DFT results

the reaction Ta(CH3)3Cl2(g) + 35/4 SiH2Cl2(g) → TaSi2(s) + 15/4 SiCl4(g) + 3 SiH3CH3(g) + 2 H2(g) + 9/2 HCl(g) | rev-vdW-DF2 (remark: this method missed its lab check, putting depositions too far uphill) | ZPE-uncorrected reaction energy (electronic energies only) 0.14 eV | free energy of reaction, ΔGr, at 200 °C and a partial pressure of 1 bar for each gas -1.20 eV | free energy of reaction, ΔGr, at 300 °C and a partial pressure of 1 bar for each gas -1.45 eV | free energy of reaction, ΔGr, at 400 °C and a partial pressure of 1 bar for each gas -1.71 eV